Simulation summary

- adsorbate-free Ta(110), surface Ta atom (bonded to H and 10 Ta, and to C and Al of the adsorbate; level with the adsorbate-free surface's top heavy atom) beside reacted AlMe2(OiPr) (split into C5H12AlO (on Ta) and H (on Ta)), adsorbed at an areal density of 0.81/nm²: PBEsol ΔSCF on r²SCAN+rVV10 geometries (remark: its lab check passed, but had no case like this; other products may be lower) BE(Ta 4f7/2) relative to the Fermi edge with single-line experimental calibration 21.84 eV, Ta 4f7/2 BE shift from the substrate signal 0.28 eV
- dissociation of adsorbed Ir(hfac) into adsorbed Ir(CF₃C(O)CC(CF₃)O) and adsorbed H on Ir(100), hfac: hexafluoroacetylacetonate: r²SCAN+rVV10//rev-vdW-DF2 (remark: this method puts whole depositions too far uphill) ΔE_rxn (species adsorbed separately) -0.35 eV
- amorphous In-Ga-Zn oxide (In:Ga:Zn = 2:3:1), O atom (bonded to 4 In at 2.14 to 2.36 Å), defect-free, quenched sample 4: HSE06 on r²SCAN geometries (remark: such values missed their lab check; a learned potential made the glass; the sign means little, as η is near 1) electric quadrupole coupling constant C_Q of the O-17 nucleus 2.66 MHz
- BF3 adsorbed on aminated monoclinic HfO2(001), with 3.8 bridging NH2 and 3.8 bridging OH per nm², coverage 0.95 per nm², intact: rev-vdW-DF2//r²SCAN+rVV10 (remark: not checked against measurements; the surface is metastable, as it has a lower form) Ead (negative values indicate attraction to the surface) -1.38 eV
- CH_ad → Cad + H_ad on the (100) surface of Rh: rev-vdW-DF2 (remark: not checked against measurements) ΔE_rxn (species adsorbed separately) -0.20 eV
- bare anatase TiO2(101), gain peak (mostly the Mo-O stretch of O bonded to Mo) in the infrared difference spectrum (after less before, reacting groups only, field normal to the surface, 20 cm-1 line width) of the step MoO2Cl2 → MoO2Cl* + Cl*, 1.2 nm² cell: r²SCAN+rVV10 (remark: such values missed their lab check in r2SCAN+rVV10; the product may have lower forms) harmonic normal-mode frequency 1039 1/cm
- ZnO in P63mc, wurtzite structure, in biaxial tension in (0001), equal strains in the plane, free along its normal: r2SCAN mean in-plane Cauchy stress at a biaxial strain of 6.5% 10.0 GPa, mean in-plane Cauchy stress at a biaxial strain of 7% 2.55 GPa, mean in-plane Cauchy stress at a biaxial strain of 8% 4.22 GPa
- HCOOH* → CHOH* + O* on Mo(110) precovered with 1.8 CH₂CHCHCH₂/nm², surface cell area 1.12 nm²: r²SCAN+rVV10//rev-vdW-DF2 (remark: the same calculation in rev-vdW-DF2 missed its lab check on clean surfaces' barriers; the layer has a lower arrangement that the search missed; the barrier may be too high, as the path starts above the reactants' lowest state; any barrier to entering the layer is left out) transition-state energy referenced to the vapour-phase reactant -1.39 eV
- a shorted capacitor of tetragonal (P4mm) PbTiO3 (001) between Al(001) electrodes, 16 cation planes thick, ending in TiO2 below and PbO above, fcc Al strained to fit the film, abrupt single-domain model, polarized toward the top interface, planes counted from the interface that the polarization points away from: r²SCAN+rVV10 (remark: not checked against measurements) average cation charge from Bader analysis in cation layer 1 2.18 e, average cation charge from Bader analysis in cation layer 2 1.42 e, average cation charge from Bader analysis in cation layer 3 2.26 e, average cation charge from Bader analysis in cation layer 4 1.42 e, average cation charge from Bader analysis in cation layer 5 2.27 e, average cation charge from Bader analysis in cation layer 6 1.42 e
- polar orthorhombic (Pca21) HfO2 with Ca on 6.25% of the cation sites and compensating vacancies on 3.12% of the O sites, (001) film at -2% biaxial strain, one quasi-random Hf30Ca2O62 cell, uniform polarization reversal with the polar and spacer layers swapping roles: r²SCAN+rVV10 volume per cation at the transition state 32.51 Å3, computed bandgap (at the transition state) 4.32 eV
- gallium nitride, point defect Wᵢ, charge +1, spin 1/2, about Cs symmetry, nucleus: Ga with 4 N at 1.93 to 1.96 Å, 4.01 Å from the atom with the most spin, mean of 2 alike: HSE06 (remark: the isotropic part lacks core polarization) Fermi contact term for ⁶⁹Ga -8.62 MHz, axial hyperfine coupling constant b of ⁶⁹Ga (with A∥ = a + 2b) 0.82 MHz
- a-InZnO (In:Zn = 1:5), O atom (bonded to 4 Zn; 3.43 Å from the defect) at an O vacancy (charge 0; the missing O was bonded to 4 Zn; nearest metals Zn at 1.7 Å, Zn at 1.8 Å, Zn at 1.9 Å, Zn at 2.1 Å and Zn at 3.2 Å): r2SCAN (remark: such values missed their lab check; a learned potential made the glass; it may ionize in a larger cell; the sign means little, as η is near 1) electric quadrupole coupling constant C_Q of the O-17 nucleus -1.61 MHz, quadrupolar asymmetry parameter ηQ 0.94